Simulation summary

harmonic transition-state theory on r2SCAN+rVV10//rev-vdW-DF2 predicts that the reaction Ru(dmpd)2* + O* → Ru(CH3C(CH)CHC(CH2)CH3)(dmpd)* + OH* on Ru(0001) precovered with 7.5 O per nm² (1.59 nm² cell, dmpd: 2,4-dimethylpentadienyl) (remark: the same calculation in rev-vdW-DF2 missed its lab check on clean surfaces' barriers; may be too fast, as any rise to the separated fragments isn't counted) has a log10 of the forward rate constant in site⁻¹ s⁻¹ at 200 °C and unit coverages of 5.6, a log10 of the forward rate constant in site⁻¹ s⁻¹ at 300 °C and unit coverages of 6.9 and a log10 of the forward rate constant in site⁻¹ s⁻¹ at 400 °C and unit coverages of 7.9.
harmonic transition-state theory on rev-vdW-DF2 gives splitting of chemisorbed Ir(CH2CHCH) into a iridium adatom and adsorbed CH2CHCH on Ir(100) (remark: this method missed its lab check on barriers) a log10 of the forward rate coefficient in s⁻¹ at 200 °C of 7.3, a log10 of the forward rate coefficient in s⁻¹ at 300 °C of 8.3, a log10 of the forward rate coefficient in s⁻¹ at 400 °C of 9.0 and a log10 of the reverse rate constant in s⁻¹ at 300 °C, per site at unit coverages of 7.1.
harmonic transition-state theory on r2SCAN+rVV10//rev-vdW-DF2 predicts that the reaction N2* → 2 N* on Rh(211) precovered with 9.4 NH per nm² (1.07 nm² cell) (remark: the same calculation in rev-vdW-DF2 missed its lab check on clean surfaces' barriers; the barrier may be too high, as the path starts above the reactants' lowest state; the layer rearranges into a higher form than its reference, and a lower one may exist; the slab's lower magnetic state isn't used) has a log10 of the forward rate coefficient in s⁻¹ at 200 °C of -17.8, a log10 of the forward rate coefficient in s⁻¹ at 300 °C of -12.7, a log10 of the forward rate coefficient in s⁻¹ at 400 °C of -9.2 and a decadic logarithm of the reactive sticking coefficient at 300 °C in the absence of blocking by the layer of -25.2.
harmonic transition-state theory on optB88-vdW//rev-vdW-DF2 predicts that the reaction NH3* + O* → NH2* + OH* on Al/Cu-terminated η2-CuAl(001) (axes b < c < a) (remark: the same calculation in rev-vdW-DF2 missed its lab check on barriers; a lower minimum lies just before the saddle) has a log10 of the forward rate constant in site⁻¹ s⁻¹ at 200 °C and unit coverages of 13.0, a log10 of the forward rate constant in site⁻¹ s⁻¹ at 300 °C and unit coverages of 13.1 and a log10 of the forward rate constant in site⁻¹ s⁻¹ at 400 °C and unit coverages of 13.1.
harmonic transition-state theory on optB88-vdW//rev-vdW-DF2 gives the elementary step SiH2I2* → SiHI2* + H* on the Si termination of tetragonal MoSi2(112) at 8.1 nm⁻² Cl precoverage (1.24 nm² cell) (remark: the same calculation in rev-vdW-DF2 missed its lab check on clean surfaces' barriers; the surface itself rearranges; the layer has a lower arrangement that the search missed; the layer rearranges into a higher form than its reference, and a lower one may exist; may include a further rebuilding of the surface) a log10 of the forward rate coefficient in s⁻¹ at 200 °C of -12.8, a log10 of the forward rate coefficient in s⁻¹ at 300 °C of -8.5 and a log10 of the forward rate coefficient in s⁻¹ at 400 °C of -5.4.
harmonic transition-state theory on RPBE//rev-vdW-DF2 gives the decomposition of *CCO to *CO and *C on O-modified Mo(321) (O adatom coverage 18.9 nm⁻²) (1.11 nm² cell) (remark: the surface itself rearranges; the layer rearranges into a lower form than its reference; an adsorbed state may be short-lived; the layer has a lower arrangement that the search missed; counts from the reactant's rearranged layer; may include a further rebuilding of the surface) a log10 of the forward rate coefficient in s⁻¹ at 200 °C of -6.2, a log10 of the forward rate coefficient in s⁻¹ at 300 °C of -2.7 and a log10 of the forward rate coefficient in s⁻¹ at 400 °C of -0.3.
harmonic transition-state theory on optB88-vdW//rev-vdW-DF2 gives dissociation of adsorbed AlHBr2 into AlBr2* and H* on Al-terminated ZrAl3(110) (D0₂₃ structure) (remark: the same calculation in rev-vdW-DF2 missed its lab check on barriers) a log10 of the forward rate coefficient in s⁻¹ at 200 °C of 10.3, a log10 of the forward rate coefficient in s⁻¹ at 300 °C of 10.9, a log10 of the forward rate coefficient in s⁻¹ at 400 °C of 11.3, a log10 of the reverse rate constant in s⁻¹ at 300 °C, per site at unit coverages of 11.9 and a log10 of the reactive sticking coefficient at 300 °C of 0.0.
harmonic transition-state theory on rev-vdW-DF2 predicts that the reaction Al(CH3CH(CH2)CH3)(Cp)* → Al(CH3CH(CH2)CH3)* + (Cp)* on Al/Cu-terminated θ-CuAl2(101) (remark: this method missed its lab check on barriers) has a log10 of the forward rate coefficient in s⁻¹ at 200 °C of 10.1, a log10 of the forward rate coefficient in s⁻¹ at 300 °C of 10.6, a log10 of the forward rate coefficient in s⁻¹ at 400 °C of 10.9 and a log10 of the reverse rate constant in s⁻¹ at 300 °C, per site at unit coverages of 9.3.
harmonic transition-state theory on rev-vdW-DF2 predicts that the reaction Ru(acac)* → Ru(CH3C(O)CHC(CH2)O)* + H* on Al/Ru-terminated RuAl(110) (acac: acetylacetonate) (remark: this method missed its lab check on barriers) has a log10 of the forward rate coefficient in s⁻¹ at 200 °C of 11.1, a log10 of the forward rate coefficient in s⁻¹ at 300 °C of 11.3, a log10 of the forward rate coefficient in s⁻¹ at 400 °C of 11.5 and a log10 of the reverse rate constant in s⁻¹ at 300 °C, per site at unit coverages of 6.6.
harmonic transition-state theory on rev-vdW-DF2 gives the reaction Al(CH3CH(CH2)CH3)2(iPr-amd)* → Al(CH3CH(CH2)CH3)2* + iPr-amd* on Al-terminated Ni2Al3(10-11) (iPr-amd: N,N'-diisopropylacetamidinate) (remark: this method missed its lab check on barriers; the barrier may be far too high, as the path may not begin at the reactant's lowest pose) a log10 of the forward rate coefficient in s⁻¹ at 200 °C of 7.1, a log10 of the forward rate coefficient in s⁻¹ at 300 °C of 8.3, a log10 of the forward rate coefficient in s⁻¹ at 400 °C of 9.2, a log10 of the reverse rate constant in s⁻¹ at 300 °C, per site at unit coverages of -0.7 and a log10 of the reactive sticking coefficient at 300 °C of -0.1.
harmonic transition-state theory on r2SCAN+rVV10//rev-vdW-DF2 gives the reaction SiCl4* → SiCl3* + Cl* on Si-terminated C54-TiSi2(111) precovered with 3.3 (Cp) per nm² (1.82 nm² cell) (remark: the same calculation in rev-vdW-DF2 missed its lab check on clean surfaces' barriers; may be too fast, as any rise to the separated fragments isn't counted) a log10 of the forward rate coefficient in s⁻¹ at 200 °C of -1.6, a log10 of the forward rate coefficient in s⁻¹ at 300 °C of 1.1, a log10 of the forward rate coefficient in s⁻¹ at 400 °C of 2.9 and a decadic logarithm of the reactive sticking coefficient at 300 °C in the absence of blocking by the layer of -11.2.
harmonic transition-state theory on RPBE//rev-vdW-DF2 predicts that the reaction NiCl2* + Si* → NiCl* + SiCl* on Ni/Si-terminated NiSi(010) (axes b < a < c) (remark: the barrier may be too low, as DFT didn't follow the whole path) has a log10 of the forward rate constant in site⁻¹ s⁻¹ at 200 °C and unit coverages of 9.1, a log10 of the forward rate constant in site⁻¹ s⁻¹ at 300 °C and unit coverages of 9.8, a log10 of the forward rate constant in site⁻¹ s⁻¹ at 400 °C and unit coverages of 10.2 and a log10 of the reverse rate constant in s⁻¹ at 300 °C, per site at unit coverages of 3.7.
harmonic transition-state theory on r2SCAN+rVV10//rev-vdW-DF2 gives Hf(NH)Cl2* dissociation to HfNCl2* + H* on the HfN(100) surface exposing both Hf and N (remark: the same calculation in rev-vdW-DF2 missed its lab check on barriers; the barrier may be too low, as DFT didn't follow the whole path) a log10 of the forward rate coefficient in s⁻¹ at 200 °C of 3.0, a log10 of the forward rate coefficient in s⁻¹ at 300 °C of 4.7, a log10 of the forward rate coefficient in s⁻¹ at 400 °C of 5.9 and a log10 of the reverse rate constant in s⁻¹ at 300 °C, per site at unit coverages of 3.5.
harmonic transition-state theory on optB88-vdW//rev-vdW-DF2 gives the elementary step Si3H8* → SiH3SiHSiH3* + H* on the Si termination of tetragonal WSi2(112) at 6.4 nm⁻² Br precoverage (1.24 nm² cell) (remark: the same calculation in rev-vdW-DF2 missed its lab check on clean surfaces' barriers; the surface itself rearranges; the layer has a lower arrangement that the search missed; the layer rearranges into a higher form than its reference, and a lower one may exist) a log10 of the forward rate coefficient in s⁻¹ at 200 °C of -0.4, a log10 of the forward rate coefficient in s⁻¹ at 300 °C of 1.6 and a log10 of the forward rate coefficient in s⁻¹ at 400 °C of 3.0.